Simulation summary

| crystal | symmetry | case | functional | remark | result |
|---|---|---|---|---|---|
| bare (110)-oriented molybdenum surface | - | O atom (bonded to C and Ru) of intact adsorbed Ru(acac)3, areal coverage of 0.65 per square nanometer | PBEsol ΔSCF on r²SCAN+rVV10 geometries | not checked against measurements; partly dissociated, with a bond stretched by over 18%; at best metastable, as a reacted form is lower; a charge-transfer final state, so the main line may lie higher | work-function-corrected O 1s binding energy shift vs. O with 2 bonded H neighbours in H2O vapour (Φ of the adsorbate-free surface added) -3.61 eV |
| monoclinic HfO2 | - | (Ti_Hf–N_i) defect complex, charge +1, atom: O with 1 N at 1.44 Å, 2 Hf at 2.15 to 2.39 Å and 1 Ti at 2.17 Å, 1.4 Å from the defect | HSE06 ΔSCF on r²SCAN geometries | such values missed their lab check | ΔEB(O 1s) relative to the same site in the perfect lattice 2.42 eV; ΔEB(O 1s) relative to the perfect-crystal O site average 2.16 eV |
| alpha-Al2O3 | R-3c | La on Al's site next to Si on Al's site, charge +1, atom: O with 1 Si at 1.81 Å and 3 Al at 1.89 to 2.07 Å, 1.8 Å from the defect | r²SCAN ΔSCF | such values missed their lab check | O 1s core-level binding energy shift from the defect-free crystal 0.58 eV; O 1s initial-state CLS vs. defect-free bulk 0.73 eV; ΔEB(O 1s) due to final-state effects (vs. the pristine host) -0.15 eV |
| amorphous InGa3Zn2O8 capped with amorphous Al2O3 | - | O atom (bonded to 2 Al at 1.74 to 1.82 Å and 1 Ga at 1.83 Å; 4.8 Å from the defect's centre; 0.2 Å into the amorphous Al2O3 from the interface) at an O vacancy (charge 0; 0.2 Å into the amorphous InGa3Zn2O8 from the interface) in a stack | HSE06 ΔSCF | atoms' shifts narrowly missed their lab check; one small model of the interface | O 1s XPS peak shift toward higher binding energy from the average position inside the amorphous Al2O3 before the defect is introduced 0.04 eV |
| bare (010)-oriented β-Ga2O3 surface | - | O atom (bonded to C, and to Ga of the surface) of intact adsorbed acetylacetone (enol), areal coverage of 0.73 per square nanometer | HSE06 ΔSCF on r²SCAN+rVV10 geometries | not checked against measurements; the surface is metastable, as it has a lower form; at best metastable, as a reacted form is lower; a bond of the surface opens | O 1s XPS chemical shift from O bound to C in gas-phase acetylacetone (Hacac) 0.57 eV |
| bare (111)-oriented platinum surface | - | O atom (in C3NiO3; bonded to C; O-C 1.16 Å; one of 2 alike) of the adsorbed product of the step Ni(CO)4 → Ni(CO)3* + CO*, areal coverage of 0.94 per square nanometer | r²SCAN ΔSCF on r²SCAN+rVV10 geometries | not checked against measurements; the program warned about the relaxation's electronic state; the product may have lower forms | O 1s BE shift (after adding the work function of the surface without adsorbates, reference: O attached to C in Ni(CO)4 vapor) -3.10 eV; O 1s BE shift, initial-state part (adsorbate-free surface WF added, reference: O bonded to C in gas-phase Ni(CO)4) -0.12 eV; O 1s BE shift due to final-state effects, referenced to O bound to C in Ni(CO)4 vapor (WF of the adsorbate-free surface added to the BE) -2.98 eV |
| hydroxylated α-cristobalite SiO2(101) (single silanols, 4.9 OH/nm²) | - | O atom (in C2CoNO3; bonded to C; one of 2 alike) of the adsorbed product of the step Co(CO)3(NO) → Co(CO)2(NO)* + CO, areal coverage of 0.61 per square nanometer | HSE06 ΔSCF on r²SCAN+rVV10 geometries | not checked against measurements; the product may have lower forms | O 1s BE shift (reference: O attached to C in Co(CO)3(NO) vapor) -0.89 eV |
| hexagonal La2O3 | P-3m1 | Cu on La's site, charge 0, atom: O with 3 La at 2.27 to 2.33 Å, 2.5 Å from the defect | PBEsol ΔSCF on r²SCAN geometries | such values missed their lab check | ΔEB(O 1s) relative to the same site in the perfect lattice -0.48 eV; ΔEB(O 1s) relative to the perfect-crystal O site average -0.35 eV |
| hydroxylated monoclinic ZrO2 (001) facet with 7.5 μ-OH groups per nm² | - | O atom (in C4H13HfN2O; bonded to H and Hf, and to Zr of the surface) of the adsorbed product of the step O-Hf(NMe2)3* + H2O → O-Hf(NMe2)2(OH)* + HNMe2 (earlier: Hf(NMe2)4 binds at O-H and loses NMe2 as HNMe2), areal coverage of 0.93 per square nanometer | r²SCAN ΔSCF on r²SCAN+rVV10 geometries | not checked against measurements; the product may have lower forms | O 1s binding energy shift relative to O bonded to 2 H in gas-phase H2O -3.18 eV; initial-state contribution to the O 1s core-level shift relative to O bonded to 2 H in gas-phase H2O 0.11 eV; O 1s core-level shift minus its initial-state part, relative to O bonded to 2 H in gas-phase H2O -3.29 eV |
| amorphous In-Ga-Zn oxide (In:Ga:Zn = 4:2:3) | - | O atom (neighbours Ga at 1.83 Å (which has 4 O), Zn at 2.00 Å (4 O), In at 2.11 Å (5 O); 2.72 Å from the defect) at an O vacancy (charge 0; the missing O was bonded to 2 In and 2 Zn; nearest metals Zn at 1.8 Å, In at 1.9 Å, Zn at 2.1 Å, In at 2.4 Å and Ga at 3.4 Å) | LAK ΔSCF on r²SCAN geometries | not checked against measurements; a learned potential made the glass | ΔBE(O 1s) relative to the O mean in the defect-free film -0.39 eV |
| hydroxylated wurtzite ZnO(0001) (5.6 bridging OH/nm²) | - | O atom (bonded to C; accepting an H bond from O) of intact adsorbed acetylacetone (enol), areal coverage of 0.92 per square nanometer | PBEsol ΔSCF on r²SCAN+rVV10 geometries | not checked against measurements; the slab has an unscreened polarization field; at best metastable, as a reacted form is lower; a bond of the surface opens | O 1s XPS chemical shift from O bound to C in gas-phase acetylacetone (Hacac) -2.62 eV |
| periclase (MgO) | - | (B_Mg–F_O) defect complex, charge +2, atom: O with 1 B at 1.41 Å and 4 Mg at 2.19 to 2.24 Å, 1.4 Å from the defect | r²SCAN ΔSCF | such values missed their lab check | O 1s core-level binding energy shift from the defect-free crystal 2.78 eV; O 1s initial-state CLS vs. defect-free bulk 2.62 eV; ΔEB(O 1s) due to final-state effects (vs. the pristine host) 0.16 eV |